{"compound": "gas-phase dissociative electron attachment e⁻ + AlH2Me → AlHMe⁻ + H", "method": "r²SCAN-D4//ωB97X-D3(BJ)", "remark": "not checked against measurements", "thermochemical reaction threshold ΔE(0 K) [eV]": 2.66}
{"compound": "C", "space_group": "Fd-3m", "system": "substitutional O atom (O_C), charge -1, 1 unpaired electron", "method": "HSE", "remark": "rough, as its spin state depends on the k-points", "shortest O–C distance around O (×2) [Å]": 1.38, "O–C bond-stretching force constant (2 nearest C neighbours) [eV/Å²]": 20.8, "3rd shortest O–C interatomic distance [Å]": 2.00, "spring constant for stretching between oxygen and the 3rd closest carbon atom [eV/Å²]": 7.5, "d(O–C) for the 4th nearest C atom [Å]": 2.11, "O–C stretching force constant for the 4th nearest C atom [eV/Å²]": 10.4}
{"compound": "one Mg atom filling a monovacancy 4.7 Å beneath the Al(111) surface", "method": "RPBE on rescaled rev-vdW-DF2 geometries", "remark": "the same calculation in rev-vdW-DF2 missed its lab check on pure metals", "substitutional energy of Mg at the Al site (μ_Mg and μ_Al from the pure solids) [eV]": 0.12}
{"compound": "the gas-phase dissociative ionization e⁻ + AlCl2(SH) → AlCl2⁺ + SH + 2 e⁻", "method": "r²SCAN-D4//ωB97X-D3(BJ)", "remark": "not checked against measurements", "thermochemical reaction threshold ΔE(0 K) [eV]": 11.81}
{"compound": "InP", "space_group": "F-43m", "system": "C replacing P at the coherent twin interface with (111) twin plane, a rotation twin, charge -1", "method": "r²SCAN (VASP)", "remark": "not checked against measurements; uncertain by about 0.005 eV from the potential step across the fault", "dopant segregation energy at the site closest to the fault plane, taken from the side of the polar fault with the lower dopant energy, negative values meaning segregation is favored [eV]": 0.026, "dopant segregation energy at the most favorable site near the fault, taken from the side of the polar fault with the lower dopant energy, negative values meaning segregation is favored [eV]": 0.011}
{"compound": "Rh", "space_group": "Fm-3m", "system": "free-standing 0.66 nm thick (111) film, 3 atomic layers, with 8 N atoms/nm² adsorbed in an ordered layer on the top face, 300 K, current along [1-21]", "method": "r²SCAN", "remark": "not checked against measurements; magnetic here, unlike the bulk, perhaps spuriously; functionals differ widely on its moments; the adsorbed layer is unstable against desorbing as molecules", "ballistic Landauer conductance per width [G₀/nm]": 11.6, "specific ballistic conductance G_b/A [×10¹⁵ S/m²]": 1.37, "(G_bal/A)/(G_bal/A)_bulk": 0.593, "σ/σ_bulk in the constant relaxation time approximation with τ = τ_bulk": 0.376, "majority-spin fraction of the ballistic conductance [%]": 48, "ballistic conductance ratio G/G_clean (same crystallographic direction)": 0.678}
{"compound": "Ge", "space_group": "Fd-3m", "system": "Cu interstitial at the (111) intrinsic stacking fault, charge +1, relative to its lowest site in the bulk", "method": "PBEsol on rescaled r²SCAN geometries (VASP)", "remark": "not checked against measurements", "site energy at 0.0 Å from the fault center with 6 Ge neighbors [eV]": -0.142}
{"compound": "low-density amorphous InGaZnO4 (5.24 g/cm³)", "system": "O atom (neighbours Zn at 1.90 Å (which has 4 O), In at 2.04 Å (4 O), In at 2.15 Å (5 O); 2.36 Å from the defect) at an O vacancy holding one H (charge 0; as H on metal; the missing O was bonded to 2 In and 1 Zn; nearest metals In at 1.8 Å, In at 1.9 Å, Zn at 2.2 Å, Zn at 2.5 Å and In at 3.5 Å)", "method": "LAK on r²SCAN geometries", "remark": "a learned potential made the glass; this form is never the stable one in HSE06", "atomic s spin population ρ_s in the PAW sphere [electrons]": 0.005, "n_p↑ − n_p↓ within the atomic PAW sphere [electrons]": 0.083}
{"compound": "tin at the coincidence-lattice interface between the (001) faces of Mo and TiN", "system": "one solute atom per 0.79 nm², matched at 8:9 surface cells, rotated by 45°, TiN strained by -0.7% and -0.7%", "method": "r²SCAN", "remark": "not checked against measurements; an idealized interface, with no sites tried inside the TiN", "surface segregation energy, substitutional solute in bulk Mo to the Mo fracture surface, negative if bound [eV]": -2.98}
{"compound": "*CHC(C)O → *CC(C)O + *H over Mo(321)", "method": "optB88-vdW//rev-vdW-DF2", "remark": "the same calculation in rev-vdW-DF2 missed its lab check", "E_TS − E_IS, with the adsorbed reactant as initial state [eV]": 1.05}
{"compound": "Ga2O3", "space_group": "C2/m", "system": "β-gallia-type structure, axes b < c < a, β = 104°, in compression along [100], other stresses relaxed", "method": "r²SCAN", "ΔV/V_0 at a compressive strain of 0.8% [%]": -0.3, "ΔV/V_0 at a compressive strain of 2% [%]": -0.8, "ΔV/V_0 at a compressive strain of 4% [%]": -1.6, "ΔV/V_0 at a compressive strain of 6% [%]": -2.5, "ΔV/V_0 at a compressive strain of 8% [%]": -3.5, "ΔV/V_0 at a compressive strain of 8.8% [%]": -4.0}
{"compound": "In-Ga-Zn oxide (amorphous, 2:1:2 metal atomic ratio)", "system": "In atom (neighbours O at 2.13, 2.17, 2.18, 2.18, 2.28 and 2.47 Å; nearest metal In at 3.09 Å; 4.49 Å from the defect) at an O vacancy (charge +1; the missing O was bonded to 2 In, 1 Ga and 1 Zn; nearest metals Ga at 1.8 Å, Zn at 1.9 Å, In at 2.7 Å, In at 2.7 Å and Zn at 3.3 Å)", "method": "r²SCAN", "remark": "a learned potential made the glass; this form is never the stable one in HSE06", "atomic s spin population ρ_s in the PAW sphere [electrons]": 0.002, "n_p↑ − n_p↓ within the atomic PAW sphere [electrons]": 0.001, "atomic d spin population ρ_d within the PAW radius [electrons]": 0.001}
{"compound": "model W native-oxide surface (amorphous WO3, 4.1 OH sites/nm²) with respect to amorphous SiO2 (4.1 OH sites/nm²)", "system": "initial uptake of MoCl5 with no inhibitor, precursor at 10 Pa", "method": "transition-state theory on r²SCAN+rVV10 (no better than guessing on published processes)", "remark": "this method missed its lab check on sticking probabilities; first steps on ideal surfaces, not a film's selectivity; one patch of a glass that a learned potential made; the limits are for a further step that takes 1 s or no time; the slab has a lower form; this approach missed its lab check on selectivity; uptake on SiO2 may be too low; uptake on oxidised W may be too low", "lower end of the estimated range of log10 of the oxidised W versus SiO2 uptake-rate ratio at 250 °C": -2.5, "lower end of the estimated range of log10 of the oxidised W versus SiO2 uptake-rate ratio at 400 °C": -1.7, "lower end of the estimated range of log10 of the oxidised W versus SiO2 uptake-rate ratio at 550 °C": -1.3, "upper bound on log10(r_ox-W/r_SiO2) at 250 °C": 1.0, "upper bound on log10(r_ox-W/r_SiO2) at 400 °C": 1.6, "upper bound on log10(r_ox-W/r_SiO2) at 550 °C": 1.6}
{"compound": "dissociative electron attachment to gas-phase TaCl4(OAc) yielding TaCl3(OAc)⁻ + Cl", "method": "r²SCAN-D4//ωB97X-D3(BJ)", "remark": "not checked against measurements; a ground state's spin is unsure", "thermochemical reaction threshold ΔE(0 K) [eV]": 2.60}
{"compound": "C on N's site in a stack of monoclinic HfO2(010) between TiN(001) electrodes", "system": "in the electrode's outer plane at interface 1, at a site bonded to 5 Ti, 9.4×10¹³ per cm²", "method": "HSE", "remark": "one site in one model; only its sign was checked against measurements", "shift in electron barrier height (positive if the EWF increases) [eV]": 0.01}
{"compound": "NiAs-type CuSn", "space_group": "P63/mmc", "method": "r²SCAN", "remark": "not checked against measurements", "combined area of the spin-up and spin-down Fermi surfaces [Å⁻²]": 33.2, "⟨v_F⟩ [×10⁵ m/s]": 12.8, "density of states at the Fermi level [states/(eV atom)]": 0.308}